First-principles data

r²SCAN run on V₂Ti₂O₇ [C2/m], (0 1 0) face, 4.3 Å thick finished: conduction band minimum below the vacuum level = 3.8 eV
PBEsol run on Hg2CuTi-type Mn₂CoGe, nickel-for-germanium substitution (Ni(Ge)), site fraction 1/8 (remark: doubtful) finished: cell parameter a = 5.639 Å, average distance from the dopant site to its 8 nearest neighbors = 2.446 Å, per-atom volume change ΔV/V0 = -0.431 %